Computed values

When a substitutional S impurity at the O site (SO) in Y3Al5O12 garnet is calculated with DD-RSH-CAM, the distance between S and its nearest neighbor Al in the 0 charge state is 2.11 Å and the displacement of S from the lattice site in charge state 0 is 0.23 Å.